crystal  space group  case  theory  remark  result
RhMgSb  F-43m, #216  -  DFT-LDA  without LO-TO splitting  highest zone-center phonon frequency 253 cm⁻¹
scandium orthovanadate  P2/c, #13  -2.4% uniaxial strain along [010], other dimensions held  DFT (r2SCAN)  -  mean distance to the nearest neighbour 1.820 Å; shortest distance from Sc to its first shell of neighbours 2.101 Å; longest distance from Sc to its first shell of neighbours 2.327 Å